Within r2SCAN+U, the (100) surface of chromatite (calcium chromate) (on: anion) is found to have a H adsorption energy at an anion site of -0.59 eV.
Within r2SCAN+rVV10, rhombohedral CaMgSeS (R3m) is found to have a cell volume per atom of 21.5 Å^3/atom.
trigonal Mg6Hg2Ti4O7 (P-3m1) was studied in r²SCAN, where its formation energy from the elements equals -2.17 eV atom⁻¹.
rhombohedral NiGe(OH)6 (R-3) was studied in r2SCAN+U, where its bulk modulus B_0 equals 97 GPa.
rhombohedral Nb2W4Ni6P11S2 (R3m) (no spin) was studied in r²SCAN, where its formation energy from the elements equals -0.63 eV atom⁻¹.
Within r²SCAN, tetragonal Li2Pd3Be2 (001) (I4/mmm) is found to have an E_vac − E_F of 2.47 eV.
Within r²SCAN, trigonal Al4GeSe3 (0001) (P-3m1) is found to have an E_vac − E_F of 5.16 eV.
Within r2SCAN+rVV10, GdCuHg16Be2Se20 (P-4) is found to have a density of 7.65 g/cm3, a formation energy with respect to competing phases of 59 meV atom⁻¹ and an atomization energy per atom of 2.42 eV atom⁻¹.
hexagonal LaPdSb (P6_3mc) was studied in r²SCAN, where its net spin moment equals 0.00 μB/atom.
Within r2SCAN+rVV10, triclinic CsNbWO5F2 (P1) is found to have a cell volume per atom of 15.8 Å^3/atom.
Within r²SCAN, orthorhombic V2TeO7 (P2_12_12_1) is found to have a density of 3.33 g/cm3, a formation energy with respect to competing phases of 19 meV atom⁻¹ and an atomization energy per atom of 5.18 eV atom⁻¹.
kotulskite (PdTe) (P63/mmc) was studied in r²SCAN, where its bulk modulus B_0 equals 105 GPa.
cubic La3AlC (110) (Pm-3m) was studied in r2SCAN+rVV10, where its E_surf equals 0.92 J/m2.
trigonal TlPa2O6 (P-3m1) was studied in r2SCAN+rVV10, where its cell volume per atom equals 14.3 Å^3/atom.
Within HSE, Ca2VO3 (P-3m1) is found to have a theoretical minimum direct band gap of 3.15 eV, a density of 4.04 g/cm3 and a formation energy with respect to competing phases of 19 meV atom⁻¹.
Within r²SCAN, tetragonal CrTi2N3 (P4/nmm) is found to have a density of 5.65 g/cm3, a formation energy with respect to competing phases of 19 meV atom⁻¹, an atomization energy per atom of 6.10 eV atom⁻¹ and a total DOS at the Fermi energy of 0.35 per eV per atom.
monoclinic Co4Sc3Cr2V3O16 (P2) was studied in HSE, where its theoretical minimum direct band gap equals 2.79 eV.
Within r²SCAN, tetragonal SrSc34O5N30 (I4/m) is found to have a cell volume per atom of 11.5 Å^3/atom.
In experiments on LuBO3 (phase not stated), the density is 6.9 g/cm³. calcite lutetium borate (R-3c) was studied in r²SCAN, where its density equals 6.89 g/cm3, its formation energy with respect to competing phases equals 13 meV atom⁻¹ and its atomization energy per atom equals 7.13 eV atom⁻¹.
Within r²SCAN, monoclinic ScInGa2N4 (Pc) is found to have a bulk modulus B_0 of 167 GPa.
Within HSEsol, Mg31SnTe24S8 (Cm) is found to have a cell volume per atom of 30.3 Å^3/atom.
The (331) surface of pyrochlore La2Hf2O7 (Fd-3m) was studied in r²SCAN, where its E_surf equals 1.33 J/m2.
Within r²SCAN, the (111) surface of RhPO4 (Cmcm) is found to have an E_surf of 1.34 J/m2.
Within r2SCAN+rVV10, SrY2Te4 (I-42d) is found to have a bulk modulus B_0 of 29 GPa.
Within r²SCAN, a neutral Si vacancy in K4Ge3Si16B4 (P-43n) (Si-rich) is found to have a formation energy E_f of 3.14 eV.
Within r2SCAN+rVV10, cubic PtSbAs (100) (P2_13) is found to have an ionization energy of 5.02 eV.
Within r²SCAN, NaLi2In3Rh4F24 (R-3) is found to have a formation energy from the elements of -2.39 eV atom⁻¹.
trigonal BaCu3 (P-3) was studied in r²SCAN, where its cell volume per atom equals 23.6 Å^3/atom.
Within HSEsol, triclinic Mg13ZnGe14Sb27P (P1) is found to have a formation energy from the elements of -0.11 eV atom⁻¹.
tetragonal CaReO4 (I4_1/a) was studied in r²SCAN, where its formation energy from the elements equals -2.36 eV atom⁻¹.
cubic NaCu6O8 (Fm-3m) was studied in r²SCAN, where its density equals 4.81 g/cm3, its atomization energy per atom equals 3.90 eV atom⁻¹ and its total DOS at the Fermi energy equals 0.213 per eV per atom.
triclinic Ni13Pd2 (012) (P-1) was studied in r²SCAN, where its E_surf equals 2.03 J/m2.